| Compound | Symmetry | System | Theory | Remark | Surface energy [J m⁻²] |
|---|---|---|---|---|---|
| Ag2 Mg1 S4 Ti1 | I4̄ | (100)-oriented surface, film thickness 8.5 Å | PBEsol | - | 0.5 |
| As2 Cs1 Na1 Pt1 | Cmcm | (100)-oriented surface, film thickness 10.2 Å | r²SCAN+D3(BJ) | doubtful: it includes the strain energy of another functional's geometry | 0.5 |
| Al5 As1 P1 Sb3 | R3m | (112̄0)-oriented surface, film thickness 6.3 Å | r2SCAN | - | 0.7 |
| YbFe4Ge2 | P42/mnm | (100) surface, 7.1 Å film | HSE03 | doubtful: it includes the strain energy of another functional's geometry | 1.4 |
| TaSiC2 | Cm | (010) surface, 6.5 Å film | r2SCAN | - | 2.0 |
| GeSb2Te4 | R-3m | (10-11) surface, 3.7 Å film | r2SCAN | doubtful: it includes the strain energy of another functional's geometry | 0.3 |
| Ba1 Ga3 Pt1 | I4mm | (100)-oriented surface, film thickness 8.9 Å | PBEsol | - | 0.9 |
| Ge1 Hf2 | I4/mcm | (101)-oriented surface, film thickness 4.1 Å | PBEsol | - | 2.1 |